DFT results

Pr3Ru2Ge2 in Pbcm / DFT (r2SCAN) (remark: 4f moments left out) / magnetic moment: 0.00 μ_B/atom
orthorhombic Ba2Ca2Bi3 in Fdd2, No. 43 / r²SCAN+rVV10 / average volume per atom: 37.0 Å^3/atom